Within r²SCAN, FePdSb4 (No. 10) is found to have an electronic DOS at the Fermi energy of 0.22 per eV per atom.

CaTaBO5 (No. 15) was studied in HSE06, where its calculated band gap equals 4.92 eV.

Within r²SCAN, La2ScRh3Ge4 (No. 115) is found to have a La 5d PDOS at E_F (states/eV/La atom) of 0.48, a La 4f PDOS at E_F (states/eV/La atom) of 0.10, a Sc 3d PDOS at E_F (states/eV/Sc atom) of 0.52, a Rh 4d PDOS at E_F (states/eV/Rh atom) of 0.59, a Ge 4s PDOS at E_F (states/eV/Ge atom) of 0.036 and a Ge 4p PDOS at E_F (states/eV/Ge atom) of 0.40.

Na14Mg2O9 (No. 147) was studied in r2SCAN shifted to the HSE06 gap, where its long-wavelength index of refraction equals 1.62, its optical permittivity ε_opt equals 2.62, its real refractive index (589 nm) equals 1.66, its birefringence in the long-wavelength limit equals 0.007, its birefringence (λ = 589 nm) equals 0.008 and its V-number equals 17.

Within r2SCAN+U, Co3O2F4 (No. 2) is found to have an energy above hull (E_hull) of 89 meV atom⁻¹ and a calculated density of 4.79 g/cm³.

Within r²SCAN, Y2AgGa8 (No. 123) is found to have a V/N of 19.2 Å³/atom.

Within r2SCAN+U shifted to the HSE06 gap, Fr3Ce(PO4)2 (No. 164) is found to have an E_onset (direct absorption, α = 1/μm) of 5.49 eV, a calculated optical absorption onset relative to E_g of 1.36 eV, an E_onset (direct absorption, α = 10/μm) of 7.27 eV, an α_dir(589 nm) of 0.00 per μm and a theoretical maximum power conversion efficiency of a 0.5 μm thick solar cell from direct absorption of 0.0 %.

Within r2SCAN+rVV10, Sr5Ca2Bi5 (No. 12) is found to have an electronic DOS at the Fermi energy of 0.27 per eV per atom.

Mg5PdPt4 (P4/mmm) was studied in r²SCAN, where its palladium 4d occupation number per atom equals 9.6, its centroid of the occupied Pd 4d PDOS (E_F = 0) equals -3.16 eV, its platinum 5d occupation number per atom equals 9.4 and its centroid of the occupied Pt 5d PDOS (E_F = 0) equals -3.35 eV.

Within r²SCAN, Ca2Rh3P3 (No. 59) is found to have an intensity reflection coefficient at 450 nm of 45 %, an intensity reflection coefficient at 550 nm of 51 %, an intensity reflection coefficient at 633 nm of 52 % and an intensity reflection coefficient at 650 nm of 52 %.

Within r²SCAN, La2Ni6AlSi (No. 12) is found to have a mean Bader basin volume V_Bader of La of 21.7 Å^3, a mean Bader basin volume V_Bader of Ni of 16.3 Å^3, a mean Bader basin volume V_Bader of Al of 9.4 Å^3 and a mean Bader basin volume V_Bader of Si of 15.6 Å^3.

Within HSE06, FeSe4O10 (No. 30) is found to have a max abs(m) in Fe atomic spheres of 4.05 Bohr magnetons and a max abs(m) in O atomic spheres of 0.18 Bohr magnetons.